Calculated properties

Calculations on the (110) surface plane of Mo3TaTi2 (P4mm, #99) (film thickness 6.7 Å) with BEEF-vdW yield an electronic density of states near the Fermi level (within about 0.2 eV) of 1.063 states/eV per atom.
Calculations on the (100) surface plane of AlZn2Cu (Pmmn, #59) (film thickness 8.6 Å) with r2SCAN+rVV10 (remark: doubtful) yield an electronic density of states near the Fermi level (within about 0.2 eV) of 0.229 states/eV per atom.